First-principles data

(101)-oriented alpha-cristobalite SiO<sub>2</sub> with 4.9 Q3 Si-OH surface sites per nm², band of the Si-O stretch of OH bonded to Hf and Si (mixed with the torsion of OH bonded to Si; 2 modes per cell) at the reacting site before the step Hf-O-H* + ZnEt2 → Hf-O-ZnEt* + C2H6 (earlier: HfCl4 binds at O-H and loses Cl as HCl, then H2O replaces the grafted group's Cl with OH, releasing HCl (three times)), cell area 1.6 nm²; rev-vdW-DF2 (remark: such values missed their lab check in r2SCAN+rVV10); harmonic wavenumber (intensity-weighted mean) 821 cm-1